crystal	system	functional	remark	effective correlation energy U (charge +1) [eV]	effective correlation energy U (charge 0) [eV]
interstitial C near the interface of HfO2/SiO2 on Si(001) (model 2)	0.1 Å into the amorphous SiO2 from interface 3, the second interface of SiO2 with HfO2, bonded to 2 O + 1 Si at charge +2, bonded to 1 Hf + 1 O + 1 Si at charge -1	TASK	one site in one model; includes a wider rearrangement of the stack; not converged with the cell's size; the same calculation in HSE06 missed its lab check	-0.71	0.99